Relaxed structures from a DFT study of the reaction O-H* + AlH3(NEtMe2) → O-AlH2(NEtMe2)* + H2 (first ligand exchange) on α-cristobalite SiO2(101) with 4.9 single silanols per nm²

They can include metastable forms, forms that only their symmetry keeps from distorting, and reference structures, such as a clean host or a free molecule. Many lattices were held, and may come from another functional. Learned potentials proposed many of the starting structures, and made any amorphous part.

A slab (1 Al, 4 C, 30 H, 1 N, 64 O and 32 Si atoms), relaxed in r2SCAN+rVV10 with the first 40 atoms held:
132
Lattice="12.8567 0 0 -2.0524 12.6918 0 0 0 27.5" pbc="T T F"
H 7.08 2.814 6
H 3.353 5.987 6
H -0.375 9.16 6
H 8.755 12.333 6
H 1.73 0.184 6.474
H 10.859 3.357 6.474
H 7.132 6.53 6.474
H 3.405 9.703 6.474
O 5.86 1.102 7.332
O 2.133 4.275 7.332
O 11.262 7.448 7.332
O 7.535 10.621 7.332
Si 6.589 2.542 7.355
Si 2.862 5.715 7.355
Si -0.866 8.888 7.355
Si 8.264 12.061 7.355
Si 2.254 0.294 7.843
O 9.266 0.518 7.774
Si 11.383 3.467 7.843
O 5.539 3.691 7.774
Si 7.656 6.64 7.843
O 1.812 6.864 7.774
Si 3.929 9.813 7.843
O 10.942 10.037 7.774
O 0 2.816 7.898
O 9.129 5.989 7.898
O 5.402 9.162 7.898
O 1.675 12.335 7.898
Si 5.232 0.017 8.345
O 2.383 1.84 8.29
Si 1.505 3.19 8.345
O 11.512 5.013 8.29
Si 10.634 6.363 8.345
O 7.785 8.186 8.29
Si 6.907 9.536 8.345
O 4.058 11.358 8.29
O 7.806 2.577 8.414
O 4.078 5.75 8.414
O 0.351 8.923 8.414
O 9.48 12.096 8.414
Si 10.774 11.238 8.845
Si 9.108 1.718 8.854
O 10.409 2.676 8.865
Si 5.377 4.894 8.857
O 6.682 5.846 8.865
Si 1.647 8.065 8.852
O 2.953 9.017 8.868
O -0.772 12.186 8.868
O 5.264 0.627 9.846
O 1.547 3.834 9.821
O 10.655 7.005 9.826
O 6.967 10.158 9.828
O 1.421 7.492 10.346
O 10.513 10.658 10.324
O 8.935 1.137 10.353
O 5.178 4.341 10.363
O 0.148 2.107 11.209
Si 4.652 0.356 11.314
Si 0.902 3.538 11.265
O 9.257 5.312 11.251
Si 10.022 6.739 11.284
O 5.509 8.491 11.252
Si 6.324 9.892 11.276
O 1.825 11.625 11.29
O -0.139 4.716 11.63
O 5.308 11.107 11.594
O 3.635 1.548 11.702
O 8.996 7.925 11.66
Si 11.084 10.823 11.825
Si 9.448 1.34 11.878
Si 5.687 4.523 11.893
Si 1.944 7.648 11.869
O -0.313 10.137 11.891
O 3.423 7.023 12.007
O 10.924 0.724 12.098
O 7.163 3.898 12.07
O -1.6 12.379 12.227
Si 12.479 1.068 12.346
O 9.551 2.902 12.264
O 5.788 6.076 12.332
O 2.058 9.201 12.316
Si 1.178 10.562 12.327
O 5.814 0.339 12.445
O 2.07 3.556 12.382
Si 8.701 4.273 12.371
O 11.208 6.744 12.385
Si 4.941 7.451 12.364
O 7.471 9.888 12.412
O 8.41 0.554 12.84
Si 3.391 2.722 12.795
Si -0.353 5.858 12.76
O 0.935 6.838 12.844
Si 8.814 9.066 12.805
O 10.076 10.074 12.837
Si 5.124 12.204 12.765
O 4.668 3.71 12.852
O -0.151 1.751 13.811
O 5.093 8.105 13.846
O 1.088 11.176 13.821
O 8.827 4.929 13.85
H 5.078 9.069 13.927
O 4.983 11.326 14.125
H 0.753 1.707 14.156
H 9.717 5.088 14.19
O -0.688 5.162 14.195
H 1.748 11.779 14.202
O 3.011 2.107 14.252
H -0.403 4.247 14.31
O 8.704 8.432 14.288
H 8.058 7.73 14.418
H 3.612 1.486 14.692
H 2.594 9.673 14.997
H 4.948 11.732 15.009
H 4.411 0.022 15.404
H 0.436 8.321 16.032
C 2.95 9.393 15.988
H 4.033 9.51 16.036
H 0.575 10.791 15.99
H 2.703 8.346 16.179
H 4.559 11.995 16.669
Al 2.964 12.17 16.812
C 0.171 8.904 16.916
H -0.912 9.047 16.89
C 0.83 10.272 16.915
N 2.332 10.275 17.012
H 0.404 8.318 17.808
H 0.476 10.877 17.755
H 4.434 0.2 18.102
C 2.775 9.823 18.353
H 3.861 9.919 18.417
H 2.505 8.777 18.515
H 2.313 10.449 19.117

A slab (1 Al, 4 C, 30 H, 1 N, 64 O and 32 Si atoms), relaxed in r2SCAN+rVV10 with the first 40 atoms held:
132
Lattice="12.8567 0 0 -2.0524 12.6918 0 0 0 27.5" pbc="T T F"
H 7.08 2.814 6
H 3.353 5.987 6
H -0.375 9.16 6
H 8.755 12.333 6
H 1.73 0.184 6.474
H 10.859 3.357 6.474
H 7.132 6.53 6.474
H 3.405 9.703 6.474
O 5.86 1.102 7.332
O 2.133 4.275 7.332
O 11.262 7.448 7.332
O 7.535 10.621 7.332
Si 6.589 2.542 7.355
Si 2.862 5.715 7.355
Si -0.866 8.888 7.355
Si 8.264 12.061 7.355
Si 2.254 0.294 7.843
O 9.266 0.518 7.774
Si 11.383 3.467 7.843
O 5.539 3.691 7.774
Si 7.656 6.64 7.843
O 1.812 6.864 7.774
Si 3.929 9.813 7.843
O 10.942 10.037 7.774
O 0 2.816 7.898
O 9.129 5.989 7.898
O 5.402 9.162 7.898
O 1.675 12.335 7.898
Si 5.232 0.017 8.345
O 2.383 1.84 8.29
Si 1.505 3.19 8.345
O 11.512 5.013 8.29
Si 10.634 6.363 8.345
O 7.785 8.186 8.29
Si 6.907 9.536 8.345
O 4.058 11.358 8.29
O 7.806 2.577 8.414
O 4.078 5.75 8.414
O 0.351 8.923 8.414
O 9.48 12.096 8.414
Si 1.647 8.065 8.848
Si 10.777 11.239 8.847
Si 9.107 1.718 8.856
O 10.408 2.676 8.865
Si 5.377 4.894 8.856
O 6.683 5.846 8.866
O 2.954 9.016 8.868
O -0.773 12.191 8.867
O 5.251 0.643 9.841
O 1.542 3.843 9.815
O 10.652 6.994 9.833
O 6.972 10.155 9.827
O 1.416 7.476 10.334
O 10.546 10.666 10.337
O 8.931 1.137 10.353
O 5.18 4.348 10.367
O 0.125 2.127 11.206
Si 4.631 0.373 11.309
Si 0.882 3.557 11.251
O 9.24 5.328 11.284
Si 10.015 6.749 11.294
O 5.495 8.516 11.265
Si 6.316 9.914 11.274
O 1.799 11.648 11.261
O -0.158 4.742 11.601
O 5.318 11.143 11.571
O 3.62 1.577 11.698
O 9.003 7.952 11.656
Si 1.944 7.655 11.849
Si -1.755 10.848 11.844
Si 9.429 1.337 11.884
Si 5.68 4.541 11.897
O 3.418 7.023 12.006
O -0.294 10.18 11.971
O 10.911 0.731 12.107
O 7.148 3.907 12.097
O -1.61 12.407 12.249
O 9.533 2.902 12.264
O 5.788 6.097 12.33
O 2.068 9.207 12.277
O 5.8 0.366 12.433
Si 12.461 1.093 12.351
O 2.049 3.591 12.365
Si 8.689 4.273 12.391
O 11.198 6.757 12.403
Si 4.932 7.467 12.37
O 7.467 9.913 12.408
Si 1.226 10.596 12.358
Si -0.354 5.868 12.748
O 8.394 0.549 12.846
Si 3.369 2.757 12.78
O 0.926 6.86 12.836
Si 8.811 9.095 12.795
O 10.086 10.088 12.846
Si 5.092 12.213 12.765
O 4.649 3.739 12.857
O -0.17 1.797 13.808
O 1.342 11.224 13.811
O 8.825 4.905 13.881
O 5.082 8.108 13.857
H 5.014 9.069 13.962
O 4.944 11.34 14.125
H 0.725 1.727 14.173
O 2.956 2.171 14.241
H -0.406 4.211 14.247
O -0.65 5.144 14.179
H 9.719 5.065 14.208
O 8.692 8.461 14.282
H 7.939 7.884 14.448
H -0.257 9.172 14.486
H 2.027 8.52 14.736
H 3.584 1.663 14.76
H 5.989 1.93 14.801
H 4.253 11.527 14.788
H 5.955 1.621 15.48
H 10.776 7.933 15.509
Al 1.52 11.337 15.515
C -0.435 9.27 15.559
H -1.049 10.166 15.705
C 1.904 8.531 15.819
H -0.578 7.128 15.949
H 3.072 11.391 15.961
C -1.157 8.044 16.081
H 1.587 7.541 16.156
N 0.902 9.563 16.187
H 0.579 12.417 16.215
H 2.859 8.782 16.282
H 11.422 8.141 17.133
C 0.798 9.65 17.659
H -0.001 10.343 17.925
H 0.594 8.668 18.094
H 1.744 10.023 18.059

A slab (1 Al, 4 C, 30 H, 1 N, 64 O and 32 Si atoms), relaxed in r2SCAN+rVV10 with the first 40 atoms held:
132
Lattice="12.8567 0 0 -2.0524 12.6918 0 0 0 27.5" pbc="T T F"
H 7.08 2.814 6
H 3.353 5.987 6
H -0.375 9.16 6
H 8.755 12.333 6
H 1.73 0.184 6.474
H 10.859 3.357 6.474
H 7.132 6.53 6.474
H 3.405 9.703 6.474
O 5.86 1.102 7.332
O 2.133 4.275 7.332
O 11.262 7.448 7.332
O 7.535 10.621 7.332
Si 6.589 2.542 7.355
Si 2.862 5.715 7.355
Si -0.866 8.888 7.355
Si 8.264 12.061 7.355
Si 2.254 0.295 7.843
O 9.267 0.518 7.773
Si 11.383 3.467 7.843
O 5.539 3.691 7.773
Si 7.656 6.64 7.843
O 1.812 6.864 7.773
Si 3.929 9.813 7.843
O 10.941 10.037 7.773
O 0 2.816 7.898
O 9.129 5.989 7.898
O 5.402 9.162 7.898
O 1.675 12.335 7.898
Si 5.232 0.017 8.345
O 2.383 1.84 8.29
Si 1.505 3.19 8.345
O 11.512 5.013 8.29
Si 10.634 6.363 8.345
O 7.785 8.186 8.29
Si 6.907 9.536 8.345
O 4.058 11.358 8.29
O 7.806 2.577 8.414
O 4.078 5.75 8.414
O 0.351 8.923 8.414
O 9.481 12.096 8.414
Si 5.381 4.894 8.85
Si 10.778 11.238 8.849
Si 9.102 1.718 8.854
O 10.409 2.67 8.866
O 6.682 5.851 8.864
Si 1.651 8.066 8.854
O 2.953 9.022 8.866
O -0.773 12.19 8.868
O 5.229 0.646 9.834
O 1.538 3.799 9.84
O 10.667 7.005 9.823
O 6.946 10.181 9.821
O 5.208 4.325 10.349
O 10.556 10.648 10.333
O 8.874 1.151 10.351
O 1.459 7.501 10.358
O 9.272 5.267 11.209
O 5.452 8.511 11.187
Si 6.258 9.915 11.249
Si 4.598 0.422 11.301
O 0.08 2.135 11.267
Si 0.889 3.542 11.294
Si 10.007 6.711 11.259
O 1.764 11.689 11.309
O -0.13 4.758 11.616
O 8.94 7.873 11.608
O 5.247 11.123 11.587
O 3.591 1.625 11.671
Si 9.386 1.315 11.879
Si 5.694 4.554 11.877
Si 1.939 7.688 11.895
Si 11.042 10.818 11.866
O 10.858 0.681 12.039
O -0.331 10.204 12.037
O 7.164 3.934 12.124
O 3.416 7.082 12.122
O 5.823 6.124 12.244
O 9.518 2.869 12.304
Si 4.959 7.482 12.346
O 2.053 9.253 12.298
O -1.689 12.375 12.279
O 5.785 0.426 12.398
Si 12.389 1.07 12.363
O 2.032 3.553 12.434
Si 8.717 4.27 12.37
O 11.166 6.75 12.387
O 7.406 9.888 12.39
Si 1.185 10.609 12.364
Si 8.724 9.016 12.736
Si 3.402 2.765 12.823
O 4.634 3.81 12.827
Si -0.369 5.888 12.751
O 0.898 6.891 12.841
O 9.995 10.009 12.792
Si 5.031 12.226 12.756
O 8.368 0.516 12.851
O 12.573 1.72 13.844
O 8.952 4.996 13.815
O 5.178 8.202 13.796
O 1.283 11.268 13.877
H 9.862 4.957 14.147
H 6.079 8.15 14.148
O -0.727 5.172 14.173
O 8.399 8.308 14.17
H 4.933 10.542 14.226
H 2.176 11.43 14.222
O 4.697 11.477 14.161
O 3.343 2.155 14.31
H -0.306 4.322 14.348
H 8.704 7.397 14.275
H 0.378 1.242 14.39
H 2.708 1.45 14.538
H 9.769 11.609 14.738
H -1.035 10.373 14.81
H 1.593 0.392 15.016
H 8.328 12.435 15.345
Al -0.225 11.534 15.527
C 9.169 11.796 15.628
H 8.762 10.839 15.962
H 12.3 0.806 16.375
H 1.012 11.306 16.512
C 9.97 12.494 16.708
H 10.515 9.843 16.907
N -1.618 11.815 17.101
H 9.36 12.615 17.617
H 1.341 0.927 17.698
C 10.962 10.482 17.667
H -0.952 10.034 17.988
C -0.968 12.649 18.13
H 10.288 10.562 18.53
H -0.053 12.163 18.465
H 0.41 0.11 18.982

A slab (1 Al, 4 C, 30 H, 1 N, 64 O and 32 Si atoms), relaxed in r2SCAN+rVV10 with the first 40 atoms held:
132
Lattice="12.8567 0 0 -2.0524 12.6918 0 0 0 27.5" pbc="T T F"
H 7.08 2.814 6
H 3.353 5.987 6
H -0.375 9.16 6
H 8.755 12.333 6
H 1.73 0.184 6.474
H 10.859 3.357 6.474
H 7.132 6.53 6.474
H 3.405 9.703 6.474
O 5.86 1.102 7.332
O 2.133 4.275 7.332
O 11.262 7.448 7.332
O 7.535 10.621 7.332
Si 6.589 2.542 7.355
Si 2.862 5.715 7.355
Si -0.866 8.888 7.355
Si 8.264 12.061 7.355
Si 2.254 0.295 7.843
O 9.267 0.518 7.773
Si 11.383 3.467 7.843
O 5.539 3.691 7.773
Si 7.656 6.64 7.843
O 1.812 6.864 7.773
Si 3.929 9.813 7.843
O 10.941 10.037 7.773
O 0 2.816 7.898
O 9.129 5.989 7.898
O 5.402 9.162 7.898
O 1.675 12.335 7.898
Si 5.232 0.017 8.345
O 2.383 1.84 8.29
Si 1.505 3.19 8.345
O 11.512 5.013 8.29
Si 10.634 6.363 8.345
O 7.785 8.186 8.29
Si 6.907 9.536 8.345
O 4.058 11.358 8.29
O 7.806 2.577 8.414
O 4.078 5.75 8.414
O 0.351 8.923 8.414
O 9.481 12.096 8.414
Si 9.102 1.718 8.854
O 10.408 2.67 8.866
Si 5.381 4.894 8.85
O 6.681 5.852 8.863
Si 1.651 8.065 8.852
O 2.952 9.022 8.866
Si 10.779 11.237 8.851
O -0.774 12.192 8.868
O 5.228 0.658 9.828
O 1.532 3.802 9.839
O 10.663 7.006 9.824
O 6.944 10.185 9.819
O 10.572 10.639 10.336
O 8.876 1.151 10.351
O 5.209 4.327 10.35
O 1.46 7.489 10.351
O 9.246 5.304 11.228
O 5.444 8.533 11.196
Si 6.253 9.935 11.249
Si 4.584 0.448 11.29
O 0.042 2.177 11.278
Si 0.873 3.569 11.292
Si 10 6.737 11.264
O 1.745 11.718 11.3
O 3.58 1.657 11.648
O -0.128 4.801 11.604
O 8.955 7.922 11.605
O 5.244 11.149 11.577
Si 9.376 1.33 11.882
Si 5.687 4.567 11.88
Si 1.942 7.698 11.884
Si 11.048 10.846 11.87
O 10.844 0.694 12.063
O 7.153 3.943 12.141
O 3.415 7.089 12.126
O -0.327 10.235 12.078
O 5.823 6.139 12.234
O -1.685 12.412 12.233
O 9.51 2.889 12.287
Si 4.957 7.494 12.349
O 2.064 9.27 12.251
O 5.768 0.453 12.388
Si 12.378 1.091 12.365
O 2.016 3.575 12.433
Si 8.706 4.287 12.379
O 11.159 6.775 12.394
O 7.4 9.917 12.391
Si 1.202 10.625 12.359
Si -0.371 5.919 12.75
Si 8.728 9.058 12.738
Si 5.011 12.251 12.744
Si 3.387 2.785 12.813
O 4.617 3.833 12.829
O 0.894 6.925 12.843
O 9.989 10.065 12.812
O 8.346 0.54 12.851
O 8.95 4.992 13.832
O 5.177 8.205 13.803
O 12.578 1.707 13.859
O 1.383 11.256 13.878
O 4.641 11.495 14.139
H 9.86 4.949 14.161
O -0.721 5.197 14.17
H 6.079 8.155 14.154
O 8.403 8.351 14.172
H 4.928 10.577 14.235
H 2.295 11.423 14.173
O 3.319 2.151 14.29
H 8.736 7.453 14.296
H 0.42 1.231 14.36
H -0.268 4.368 14.365
H 2.715 1.403 14.468
H 1.615 0.308 14.822
H -0.838 10.277 14.855
Al -0.093 11.537 15.486
H 9.806 11.071 15.606
H 11.959 0.136 15.805
C 9.951 11.876 16.33
H 1.125 11.53 16.524
H 1.667 1.594 16.79
H -0.09 1.79 16.933
H 11.073 9.605 16.935
N -1.588 11.7 16.972
H 9.15 11.84 17.08
C 0.814 1.476 17.46
C -1.582 10.393 17.661
C 0.712 0.061 17.996
H -0.601 10.226 18.108
H 0.954 2.157 18.302
H 10.508 10.375 18.446
H -0.404 12.48 18.49
H 10.713 12.688 18.745

A slab (1 Al, 4 C, 30 H, 1 N, 64 O and 32 Si atoms), relaxed in r2SCAN+rVV10 with the first 40 atoms held:
132
Lattice="12.8567 0 0 -2.0524 12.6918 0 0 0 27.5" pbc="T T F"
H 7.08 2.814 6
H 3.353 5.987 6
H -0.375 9.16 6
H 8.755 12.333 6
H 1.73 0.184 6.474
H 10.859 3.357 6.474
H 7.132 6.53 6.474
H 3.405 9.703 6.474
O 5.86 1.102 7.332
O 2.133 4.275 7.332
O 11.262 7.448 7.332
O 7.535 10.621 7.332
Si 6.589 2.542 7.355
Si 2.862 5.715 7.355
Si -0.866 8.888 7.355
Si 8.264 12.061 7.355
Si 2.254 0.295 7.843
O 9.267 0.518 7.773
Si 11.383 3.467 7.843
O 5.539 3.691 7.773
Si 7.656 6.64 7.843
O 1.812 6.864 7.773
Si 3.929 9.813 7.843
O 10.941 10.037 7.773
O 0 2.816 7.898
O 9.129 5.989 7.898
O 5.402 9.162 7.898
O 1.675 12.335 7.898
Si 5.232 0.017 8.345
O 2.383 1.84 8.29
Si 1.505 3.19 8.345
O 11.512 5.013 8.29
Si 10.634 6.363 8.345
O 7.785 8.186 8.29
Si 6.907 9.536 8.345
O 4.058 11.358 8.29
O 7.806 2.577 8.414
O 4.078 5.75 8.414
O 0.351 8.923 8.414
O 9.481 12.096 8.414
Si 9.101 1.719 8.851
O 10.409 2.669 8.867
Si 5.38 4.894 8.852
O 6.682 5.85 8.864
Si 1.649 8.064 8.854
O 2.953 9.018 8.867
Si 10.78 11.242 8.85
O -0.771 12.191 8.867
O 5.232 0.63 9.842
O 1.55 3.809 9.833
O 10.671 7.004 9.823
O 6.952 10.169 9.827
O 8.858 1.152 10.343
O 1.44 7.48 10.347
O 5.202 4.331 10.354
O 10.566 10.689 10.354
O 0.108 2.1 11.208
O 9.268 5.266 11.202
O 5.469 8.483 11.188
Si 4.602 0.388 11.309
Si 0.893 3.521 11.275
Si 10.017 6.701 11.259
Si 6.269 9.891 11.255
O 1.762 11.661 11.31
O -0.146 4.718 11.603
O 8.961 7.873 11.613
O 5.254 11.093 11.599
O 3.598 1.595 11.679
Si 9.383 1.314 11.865
Si 5.688 4.538 11.886
Si 1.923 7.663 11.883
Si 11.044 10.85 11.889
O 10.857 0.676 11.992
O 7.163 3.927 12.119
O 3.406 7.061 12.089
O -0.345 10.223 12.099
Si 12.374 1.103 12.346
O 9.518 2.867 12.296
O 5.806 6.104 12.281
Si 4.941 7.464 12.341
O 2.026 9.223 12.285
O 5.786 0.38 12.413
O 2.033 3.533 12.418
Si 8.716 4.266 12.363
O 11.176 6.728 12.386
O 7.416 9.864 12.4
Si 1.194 10.604 12.403
O -1.716 12.394 12.372
Si -0.37 5.842 12.746
Si 8.743 9.007 12.745
O 8.372 0.512 12.841
Si 3.393 2.74 12.82
O 4.64 3.768 12.833
O 0.899 6.844 12.833
O 10.002 10.021 12.815
Si 5.05 12.203 12.765
O 12.502 1.911 13.748
O 8.949 4.999 13.806
O 5.123 8.207 13.789
O 1.286 11.222 13.901
H 9.854 4.945 14.15
O -0.725 5.111 14.158
H 8.692 7.356 14.246
H 6.001 8.129 14.185
O 8.469 8.296 14.189
H 4.894 10.497 14.193
H 2.145 11.524 14.221
O 4.799 11.459 14.188
O 3.31 2.132 14.31
H -0.419 4.198 14.253
H 9.229 11.772 14.442
H 0.035 1.458 14.535
H 2.555 1.6 14.588
H -1.558 11.119 14.834
H 7.667 11.962 15.225
C 8.745 12.063 15.376
H 11 0.427 15.571
H 0.859 0.876 15.605
H 11.018 9.526 15.584
C -1.462 10.542 15.75
H -0.407 10.51 16.024
H 8.874 10.145 16.359
C 9.162 11.19 16.539
N 10.63 11.199 16.838
Al 0.595 0.349 17.127
H 8.663 11.528 17.451
H 1.972 0.025 17.858
H 12.288 1.127 17.891
H 10.429 9.42 17.976
C 10.836 10.431 18.09
H -0.956 10.379 18.312
H 10.323 10.936 18.911

A slab (1 Al, 4 C, 30 H, 1 N, 64 O and 32 Si atoms), relaxed in r2SCAN+rVV10 with the first 40 atoms held:
132
Lattice="12.8567 0 0 -2.0524 12.6918 0 0 0 27.5" pbc="T T F"
H 7.08 2.814 6
H 3.353 5.987 6
H -0.375 9.16 6
H 8.755 12.333 6
H 1.73 0.184 6.474
H 10.859 3.357 6.474
H 7.132 6.53 6.474
H 3.405 9.703 6.474
O 5.86 1.102 7.332
O 2.133 4.275 7.332
O 11.262 7.448 7.332
O 7.535 10.621 7.332
Si 6.589 2.542 7.355
Si 2.862 5.715 7.355
Si -0.866 8.888 7.355
Si 8.264 12.061 7.355
Si 2.254 0.294 7.843
O 9.266 0.518 7.774
Si 11.383 3.467 7.843
O 5.539 3.691 7.774
Si 7.656 6.64 7.843
O 1.812 6.864 7.774
Si 3.929 9.813 7.843
O 10.942 10.037 7.774
O 0 2.816 7.898
O 9.129 5.989 7.898
O 5.402 9.162 7.898
O 1.675 12.335 7.898
Si 5.232 0.017 8.345
O 2.383 1.84 8.29
Si 1.505 3.19 8.345
O 11.512 5.013 8.29
Si 10.634 6.363 8.345
O 7.785 8.186 8.29
Si 6.907 9.536 8.345
O 4.058 11.358 8.29
O 7.806 2.577 8.414
O 4.078 5.75 8.414
O 0.351 8.923 8.414
O 9.48 12.096 8.414
Si 9.103 1.721 8.847
O 10.41 2.67 8.868
Si 5.379 4.893 8.853
O 6.681 5.85 8.865
Si 1.649 8.066 8.86
O 2.956 9.018 8.867
Si 10.775 11.241 8.851
O -0.77 12.185 8.87
O 5.267 0.617 9.843
O 1.558 3.813 9.832
O 10.694 7.005 9.819
O 6.924 10.166 9.832
O 8.87 1.154 10.34
O 5.203 4.311 10.348
O 1.439 7.522 10.369
O 10.518 10.697 10.352
O 0.167 2.081 11.222
O 9.251 5.277 11.176
Si 10.021 6.699 11.244
Si 4.645 0.361 11.309
Si 0.926 3.515 11.283
O 5.47 8.498 11.25
Si 6.269 9.906 11.281
O 1.823 11.626 11.315
O 3.621 1.563 11.642
O -0.128 4.697 11.619
O 8.971 7.881 11.574
O 5.275 11.118 11.655
Si 9.421 1.341 11.848
Si 5.688 4.522 11.88
Si 1.912 7.679 11.914
Si 11.036 10.83 11.877
O 10.891 0.695 11.976
O -0.347 10.192 11.985
O 7.17 3.92 12.116
O 3.392 7.07 12.105
O 9.556 2.896 12.267
Si 8.72 4.275 12.343
O 5.791 6.089 12.258
O 5.813 0.385 12.429
Si 12.412 1.09 12.352
O 2.08 3.537 12.412
O 11.167 6.702 12.384
Si 4.932 7.452 12.375
O 1.995 9.226 12.385
O 7.448 9.881 12.394
Si 1.16 10.613 12.391
O -1.706 12.366 12.383
Si 8.752 8.989 12.727
O 8.42 0.565 12.848
Si 3.415 2.694 12.792
O 4.655 3.735 12.832
Si -0.374 5.828 12.752
O 0.885 6.838 12.844
O 10.026 9.987 12.83
Si 5.103 12.253 12.805
O 12.506 1.886 13.764
O 8.959 5.006 13.788
O 1.22 11.372 13.83
O 5.088 8.116 13.851
H 9.875 4.977 14.108
O 8.451 8.241 14.145
O 3.233 1.998 14.239
O -0.74 5.095 14.162
H 8.645 7.292 14.176
H 5.99 8.232 14.175
H 3.33 1.039 14.27
H -0.423 4.184 14.253
O 5.029 11.602 14.287
H 4.406 10.881 14.422
H 9.179 11.526 14.384
H 0.09 1.464 14.539
H 0.493 11.185 14.458
H 10.769 0.404 15.062
C 8.677 12.019 15.216
H 7.631 11.694 15.252
H -0.909 11.045 15.371
H 0.61 0.912 15.829
H 9.752 9.692 15.796
Al -1.523 12.11 16.422
N 9.374 11.658 16.477
H 8.254 9.874 16.733
C 9.3 10.186 16.655
H 10.311 1.575 16.807
H 9.835 9.907 17.565
H 7.648 11.959 17.637
C 8.693 12.298 17.645
C 10.818 1.119 17.66
H 11.851 1.473 17.678
H -1.094 11.937 17.946
H 9.172 11.892 18.54
H 10.327 1.483 18.565

A slab (16 H, 64 O and 32 Si atoms), relaxed in r2SCAN+rVV10 with the first 40 atoms held:
112
Lattice="12.8567 0 0 -2.0524 12.6918 0 0 0 27.5" pbc="T T F"
H 7.08 2.814 6
H 3.353 5.987 6
H -0.375 9.16 6
H 8.755 12.333 6
H 1.73 0.184 6.474
H 10.859 3.357 6.474
H 7.132 6.53 6.474
H 3.405 9.703 6.474
O 5.86 1.102 7.332
O 2.133 4.275 7.332
O 11.262 7.448 7.332
O 7.535 10.621 7.332
Si 6.589 2.542 7.355
Si 2.862 5.715 7.355
Si -0.866 8.888 7.355
Si 8.264 12.061 7.355
Si 2.254 0.294 7.843
O 9.266 0.518 7.774
Si 11.383 3.467 7.843
O 5.539 3.691 7.774
Si 7.656 6.64 7.843
O 1.812 6.864 7.774
Si 3.929 9.813 7.843
O 10.942 10.037 7.774
O 0 2.816 7.898
O 9.129 5.989 7.898
O 5.402 9.162 7.898
O 1.675 12.335 7.898
Si 5.232 0.017 8.345
O 2.383 1.84 8.29
Si 1.505 3.19 8.345
O 11.512 5.013 8.29
Si 10.634 6.363 8.345
O 7.785 8.186 8.29
Si 6.907 9.536 8.345
O 4.058 11.358 8.29
O 7.806 2.577 8.414
O 4.078 5.75 8.414
O 0.351 8.923 8.414
O 9.48 12.096 8.414
Si 10.781 11.239 8.85
Si 9.107 1.72 8.851
O 10.409 2.675 8.866
Si 5.377 4.893 8.856
O 6.68 5.848 8.867
Si 1.647 8.066 8.851
O 2.955 9.016 8.868
O -0.772 12.194 8.866
O 5.269 0.639 9.835
O 1.543 3.84 9.819
O 10.641 7.004 9.826
O 6.937 10.151 9.837
O 8.926 1.137 10.349
O 1.407 7.504 10.347
O 10.584 10.667 10.345
O 5.177 4.325 10.356
O 0.099 2.15 11.206
O 1.789 11.625 11.234
Si 4.611 0.359 11.277
Si 0.877 3.571 11.257
O 9.205 5.348 11.266
Si 9.994 6.764 11.283
O 5.478 8.497 11.28
Si 6.29 9.899 11.289
O 3.585 1.554 11.629
O -0.15 4.764 11.606
O 8.985 7.973 11.641
O 5.272 11.116 11.616
Si 9.429 1.362 11.872
Si 5.663 4.502 11.894
Si 1.928 7.656 11.871
Si 11.089 10.874 11.87
O 3.398 7.014 12.004
O 10.897 0.741 12.116
O 7.139 3.888 12.098
O -0.303 10.228 12.077
O 9.534 2.925 12.245
O -1.619 12.439 12.246
O 5.766 6.059 12.319
O 2.075 9.213 12.308
O 5.764 0.354 12.417
Si 12.446 1.119 12.355
O 2.041 3.571 12.381
Si 8.675 4.29 12.381
O 11.177 6.769 12.384
Si 4.917 7.429 12.371
O 7.439 9.915 12.424
Si 1.236 10.594 12.364
O 8.384 0.575 12.834
Si 3.35 2.7 12.753
O 4.628 3.686 12.836
Si -0.381 5.886 12.755
O 0.904 6.869 12.843
Si 8.796 9.1 12.799
O 10.038 10.13 12.836
Si 5.08 12.252 12.751
O -0.194 1.818 13.813
O 1.406 11.301 13.827
O 8.82 4.927 13.865
O 5.092 8.033 13.869
H 4.867 8.957 14.02
H 0.711 1.781 14.159
O 2.984 1.994 14.177
H 9.716 5.083 14.193
O -0.729 5.165 14.171
O 4.854 11.514 14.196
H 3.341 1.112 14.334
H -0.428 4.257 14.292
O 8.696 8.457 14.276
H 2.245 11.156 14.277
H 8.056 7.751 14.416
H 5.552 11.614 14.849
